{"compound": "O-vacancy defect with H and F added, near the a-SiO2/a-InGaZnO4 heterointerface", "system": "in the amorphous InGaZnO4, 1.2 Å away from interface 2", "method": "DFT (r2SCAN)", "remark": "one site in one model; includes a wider rearrangement of the stack; a lower structure may be missing; not checked against measurements", "energy of the passivating reaction with atom exchange against H2 and F2 molecules (negative when exothermic), Fermi level mid-gap in amorphous InGaZnO4 [eV]": -5.37, "reaction energy for defect + HF → passivated defect (negative if exothermic), Fermi level at midgap of amorphous InGaZnO4 [eV]": -2.55}
{"compound": "an O vacancy with added H and F near the interface of amorphous Al2O3 on amorphous InGaZnO4", "system": "5.1 Å into the amorphous Al2O3 from interface 1", "method": "hybrid DFT (HSE06)", "remark": "one site in one model; a nearby site is lower; a lower state of another sort isn't counted; a lower structure may be missing; not checked against measurements", "energy of the passivating reaction with atom exchange against H2 and F2 molecules (negative when exothermic), Fermi level mid-gap in amorphous InGaZnO4 [eV]": -5.81, "reaction energy for defect + HF → passivated defect (negative if exothermic), Fermi level at midgap of amorphous InGaZnO4 [eV]": -2.91}